Simulation summary

Calculations on Zr2Sc2InGa (space group P-6m2) with DFT-PBE yield an excess enthalpy over a mechanical mixture of P-6m2 Sc4InGa and P-6m2 Zr4InGa of 90.84 meV atom⁻¹.